YH2(111)/BaPdS2(110) junction
functional: r²SCAN+rVV10
remark: this method failed a lab check: work of separation
interfacial work of separation: 1.39 J m⁻²

CdMo in contact with a-HfO2
functional: r²SCAN with HSE06 band edges
remark: a learned potential made the glass; doubtful
barrier height Φ_Bp: 4.053 eV